- AlSiSe in R-3m: HSE06 computed E_gap 1.76 eV
- BiNaO₂ in C2/c: DD-RSH-CAM with spin-orbit coupling computed E_gap 2.72 eV
- AlZn₃Ti₄ in Pmmm: r²SCAN+rVV10 computed E_gap 0.00 eV
- quadruple perovskite Fe₄Cu₃NdO₁₂: r²SCAN+U (remark: 4f levels left out) computed E_gap 1.02 eV
- As₄S₄F₆ in Pbcm: HSE06 computed E_gap 3.20 eV
- NaRb₂SbCl₆ in Fm3̄m: r²SCAN+rVV10 computed E_gap 3.37 eV
- Zn₂CdTe₃ in Cc: HSEsol computed E_gap 1.94 eV
- ZrN in P63/mmc: HSE06 computed E_gap 0.00 eV [measured: ZrN (phase not stated): band gap = 0 eV (metallic, no gap)]